Calculated properties

According to r2SCAN with a full core hole, an O atom (neighbours Ga at 1.82 Å (which has 3 O), Zn at 1.94 Å (4 O), In at 2.07 Å (5 O); 2.84 Å from the defect) at an O vacancy (charge 0; the missing O was bonded to 2 In and 1 Ga; nearest metals In at 1.7 Å, Ga at 1.7 Å, In at 1.8 Å, Zn at 3.4 Å and In at 3.8 Å) in amorphous InGaZnO4 of low density (4.75 g/cm³) (1 eV broadening, energy scale calibrated to ZnO's measured peak) (remark: not checked against measurements; a learned potential made the glass) has a peak cross-section of the O K-edge absorption (1st of 4 peaks) of 0.90 Mb, a peak cross-section of the O K-edge absorption (2nd of 4 peaks) of 0.98 Mb, a peak cross-section of the O K-edge absorption (3rd of 4 peaks) of 0.65 Mb and a peak cross-section of the O K-edge absorption (4th of 4 peaks) of 0.53 Mb.